Computed values

optB88-vdW run on PdRb2H4 (I4/mmm), Ba_Rb defect, 1 in every 8 substituted finished: theoretical largest energy gap near the Fermi level = 2.490 eV, theoretical electronic gap between occupied and empty levels = 0.000 eV
SG4 run on Pt4Ti4Ge3Si (R3m) finished: theoretical largest energy gap near the Fermi level = 0.887 eV, theoretical electronic gap between occupied and empty levels = 0.887 eV